Computed values

HSE06 on r²SCAN geometries run on low-density amorphous InGaZnO₄ (5.53 g/cm³), Zn atom (bonded to 5 O at 1.90 to 2.36 Å), pristine, quenched model 5 (remark: such values missed their lab check; a learned potential made the glass) finished: quadrupole coupling C_Q of ⁶⁷Zn = 19.8 MHz